DFT (r2SCAN) run on amorphous O0.4545Hf0.1818Si0.1818N0.1818, substitutional aluminum impurity at the silicon site (Al_Si), mean of the individual site values (remark: the same calculation in HSE06 failed its lab check in oxides; a learned potential made the glass) finished: transition level above valence band (0/-1) = 0.45 eV
DFT (r2SCAN) run on amorphous O0.6Zn0.2Sn0.2, substitutional phosphorus impurity at the tin site (P_Sn), mean of the individual site values (remark: the same calculation in HSE06 failed its lab check; a learned potential made the glass; only 3 of 6 sites gave a value) finished: transition level above valence band (+1/-1) = 2.03 eV
hybrid DFT (HSE06) run on amorphous O0.5714In0.1429Ga0.1429Zn0.1429, chlorine interstitial (Cl_i), mean of the individual site values (remark: this method failed its lab check; a learned potential made the glass) finished: transition level above valence band (+1/0) = 1.95 eV, transition level below conduction band (+1/0) = 0.74 eV, transition level above valence band (0/-1) = 1.17 eV, transition level below conduction band (0/-1) = 1.52 eV, transition level above valence band (+1/-1) = 1.56 eV, transition level below conduction band (+1/-1) = 1.13 eV
hybrid DFT (HSE06) run on amorphous O0.6Al0.4, carbon interstitial (C_i), mean of the individual site values (remark: this method failed its lab check; a learned potential made the glass) finished: transition level above valence band (0/-1) = 3.94 eV, transition level below conduction band (0/-1) = 1.52 eV, transition level above valence band (-1/-2) = 4.27 eV, transition level below conduction band (-1/-2) = 1.20 eV, transition level above valence band (-2/-3) = 4.54 eV, transition level below conduction band (-2/-3) = 0.92 eV
hybrid DFT (HSE06) run on amorphous O0.7143Ta0.2857, substitutional rhenium impurity at the tantalum site (Re_Ta), mean of the individual site values (remark: this method failed its lab check; a learned potential made the glass) finished: transition level above valence band (-1/-2) = 4.33 eV, transition level below conduction band (-1/-2) = 0.56 eV, transition level above valence band (+2/0) = 2.66 eV, transition level below conduction band (+2/0) = 2.22 eV
hybrid DFT (HSE06) run on amorphous O0.6667Hf0.3333, gold interstitial (Au_i), mean of the individual site values (remark: this method failed its lab check; a learned potential made the glass) finished: transition level above valence band (0/-1) = 2.97 eV, transition level below conduction band (0/-1) = 2.68 eV, transition level above valence band (+3/+1) = 1.46 eV, transition level below conduction band (+3/+1) = 4.20 eV, transition level above valence band (+1/-1) = 3.40 eV, transition level below conduction band (+1/-1) = 2.26 eV
DFT (r2SCAN) run on amorphous O0.625Al0.25Hf0.125, cobalt interstitial (Co_i), mean of the individual site values (remark: the same calculation in HSE06 failed its lab check; a learned potential made the glass) finished: transition level above valence band (+4/+3) = -0.56 eV, transition level above valence band (+3/+2) = 0.62 eV, transition level above valence band (+2/+1) = 2.36 eV, transition level above valence band (+1/0) = 3.51 eV
DFT (r2SCAN) run on amorphous O0.6364La0.1818Si0.1818, substitutional cerium impurity at the lanthanum site (Ce_La), mean of the individual site values (remark: the same calculation in HSE06 failed its lab check; a learned potential made the glass) finished: transition level above valence band (+1/0) = 1.84 eV, transition level above valence band (0/-1) = 4.29 eV